Computed values

compound  symmetry  method  result
FNZr  No. 11  r²SCAN+rVV10  volume 12.7 Å³ per atom
Si defect model 773487 (atoms added: 1 Pt and 3 H, net charge: +1)  -  Ours   (PBEsol)  energy from the start 0.34 eV
GaN: the GaN(10−10) surface with 1 Mg and 1 O added, structure db3e25  -  Ours   (PBEsol)  energy from the start -1.36 eV
Ge(OMe)(N1CCC1)3, 100 °C  -  PySCF (B3LYP, small basis)  reaction energy on oxide -0.43 eV; log10 of the exposure that coats the hole, in Pa·s 3.19; log10 of the slower surface's coated share -14.2